r²SCAN+rVV10 predicts that the band of the O-H stretch of OH bonded to Si (3 modes per cell) at the reacting site after the step Hf-O-H* + ZrCl4 → Hf-O-ZrCl3* + HCl (earlier: HfCl4 binds at O-H and loses Cl as HCl, then H2O replaces the grafted group's Cl with OH, releasing HCl (three times)) on α-cristobalite SiO2(101) surface with 4.9 single silanol groups per nm² (cell covering 1.6 square nanometres) (remark: such values missed their lab check in r2SCAN+rVV10; the product may have lower forms) has a harmonic vibrational frequency (intensity-weighted average) of 3779 cm^-1, an anharmonic frequency (Morse estimate) of 3589 cm^-1 and a harmonic frequency with H replaced by D of 2752 cm^-1. rev-vdW-DF2 gives the band of the Si-B stretch of BH2 bonded to two Si (mixed with the motion of the slab's own bonds; the lower in wavenumber of 2 such; one mode per cell) at the reacting site after the step BH3(g) + H* → BH2* + H2(g) (at a surface Si atom) on (2×1) phase of H-covered Si(001) (cell covering 2.4 square nanometres) (remark: the product may have lower forms) a ν̃_harm of 464 cm^-1.